Computed values

r²SCAN predicts that BaMg(SeO4)2 (space group No. 148) has an elastic constant (C11) of 112 GPa, an elastic constant (C12) of 31.7 GPa, an elastic constant (C13) of 33.6 GPa, an elastic constant (C33) of 60.6 GPa, an elastic constant (C44) of 36.9 GPa and an elastic constant (C14) of 13.7 GPa.

r²SCAN predicts that ordered Ba0.5Sr1.5Au (space group No. 12) has an elastic constant (C46) of 1.8 GPa.

r²SCAN predicts that Rb3PO4 (space group No. 62) has an elastic constant (C11) of 60.0 GPa, an elastic constant (C12) of 27.3 GPa, an elastic constant (C13) of 31.3 GPa, an elastic constant (C22) of 56.1 GPa, an elastic constant (C23) of 26.4 GPa and an elastic constant (C33) of 55.0 GPa.

r²SCAN gives L12-ordered Mn3Ir an elastic constant (C11) of 219 GPa, an elastic constant (C12) of 106 GPa and an elastic constant (C44) of 132 GPa.

r2SCAN+rVV10 predicts that Yb(IO3)3·2H2O (space group No. 2) has an elastic constant (C44) of 19.1 GPa, an elastic constant (C55) of 17.7 GPa, an elastic constant (C66) of 24.9 GPa, an elastic constant (C14) of 2.0 GPa, an elastic constant (C15) of -1.6 GPa and an elastic constant (C16) of 4.4 GPa.

r2SCAN+U gives Cu2FeIrO4 (space group No. 164) an elastic constant (C11) of 223 GPa, an elastic constant (C12) of 104 GPa, an elastic constant (C13) of 151 GPa, an elastic constant (C33) of 403 GPa, an elastic constant (C44) of 23.8 GPa and an elastic constant (C14) of 4.0 GPa.

r²SCAN gives Fe5CoSi2 (space group No. 115) an elastic constant (C11) of 337 GPa, an elastic constant (C12) of 56.5 GPa, an elastic constant (C13) of 163 GPa, an elastic constant (C33) of 248 GPa, an elastic constant (C44) of 147 GPa and an elastic constant (C66) of 31.1 GPa.

r2SCAN+rVV10 gives BaMg2P2 (space group No. 70) an elastic constant (C11) of 76.1 GPa, an elastic constant (C12) of 25.1 GPa, an elastic constant (C13) of 48.2 GPa, an elastic constant (C22) of 134 GPa, an elastic constant (C23) of 26.0 GPa and an elastic constant (C33) of 82.9 GPa.

r²SCAN predicts that Y3Co4B4N3 (space group No. 139) has an elastic constant (C11) of 341 GPa, an elastic constant (C12) of 165 GPa, an elastic constant (C13) of 139 GPa, an elastic constant (C33) of 372 GPa, an elastic constant (C44) of 109 GPa and an elastic constant (C66) of 166 GPa.

r²SCAN gives Pd9In2Sb (space group P4/mmm) an elastic constant (C11) of 197 GPa, an elastic constant (C12) of 149 GPa, an elastic constant (C13) of 142 GPa, an elastic constant (C33) of 197 GPa, an elastic constant (C44) of 69.7 GPa and an elastic constant (C66) of 70.1 GPa.

r²SCAN gives La3MgFe8 (space group No. 160) an elastic constant (C11) of 137 GPa, an elastic constant (C12) of 57.9 GPa, an elastic constant (C13) of 49.9 GPa, an elastic constant (C33) of 152 GPa, an elastic constant (C44) of 34.5 GPa and an elastic constant (C14) of -9.5 GPa.

r²SCAN gives SrPdAl (space group No. 57) an elastic constant (C44) of 54.4 GPa, an elastic constant (C55) of 24.6 GPa and an elastic constant (C66) of 16.2 GPa.

r2SCAN+rVV10 gives CaAg2SnS4 (space group No. 121) an elastic constant (C11) of 69.9 GPa, an elastic constant (C12) of 63.6 GPa, an elastic constant (C13) of 48.2 GPa, an elastic constant (C33) of 43.7 GPa, an elastic constant (C44) of 13.1 GPa and an elastic constant (C66) of 11.2 GPa.

r²SCAN gives Ag4Cu3F10 (space group No. 139) an elastic constant (C11) of 116 GPa, an elastic constant (C12) of 69.8 GPa, an elastic constant (C13) of 74.8 GPa, an elastic constant (C33) of 134 GPa, an elastic constant (C44) of 6.6 GPa and an elastic constant (C66) of 18.3 GPa.

r²SCAN gives Sc3NiZn (space group No. 63) an elastic constant (C44) of 48.5 GPa, an elastic constant (C55) of 38.9 GPa and an elastic constant (C66) of 45.9 GPa.

r²SCAN predicts that Sc3Pd2Au3 (space group No. 189) has an elastic constant (C11) of 197 GPa, an elastic constant (C12) of 114 GPa, an elastic constant (C13) of 86.4 GPa, an elastic constant (C33) of 138 GPa and an elastic constant (C44) of 45.2 GPa.

r²SCAN predicts that Zn3Ga12Al (space group No. 2) has an elastic constant (C44) of 19.1 GPa, an elastic constant (C55) of 31.1 GPa, an elastic constant (C66) of 28.7 GPa, an elastic constant (C14) of -4.2 GPa, an elastic constant (C15) of 9.7 GPa and an elastic constant (C16) of 14.7 GPa.

r2SCAN+rVV10 predicts that BaAg2SnSe2S2 (space group No. 5) has an elastic constant (C46) of -2.6 GPa.

r2SCAN+rVV10 predicts that SnAsSe3 (space group No. 186) has an elastic constant (C11) of 85.2 GPa, an elastic constant (C12) of 41.6 GPa, an elastic constant (C13) of 24.1 GPa, an elastic constant (C33) of 44.5 GPa and an elastic constant (C44) of 13.1 GPa.

r²SCAN gives double perovskite La2CuIrO6 (space group No. 2) an elastic constant (C24) of -0.7 GPa, an elastic constant (C25) of 4.3 GPa, an elastic constant (C26) of 4.2 GPa, an elastic constant (C34) of 0.8 GPa, an elastic constant (C35) of 8.2 GPa and an elastic constant (C36) of 7.4 GPa.

r²SCAN predicts that AgCu3F7 (space group No. 2) has an elastic constant (C45) of -7.9 GPa, an elastic constant (C46) of -1.0 GPa and an elastic constant (C56) of -2.4 GPa.

r²SCAN gives Ag3(PO4)2 (space group No. 1) an elastic constant (C24) of 0.7 GPa, an elastic constant (C25) of -3.2 GPa, an elastic constant (C26) of 5.3 GPa, an elastic constant (C34) of 9.8 GPa, an elastic constant (C35) of -0.3 GPa and an elastic constant (C36) of -4.5 GPa.

r²SCAN gives Y5SiS5 (space group C2/m) an elastic constant (C46) of -0.3 GPa.

r²SCAN predicts that MgV2Ga4 (space group No. 139) has an elastic constant (C11) of 154 GPa, an elastic constant (C12) of 100 GPa, an elastic constant (C13) of 54.0 GPa, an elastic constant (C33) of 175 GPa, an elastic constant (C44) of 75.0 GPa and an elastic constant (C66) of 94.3 GPa.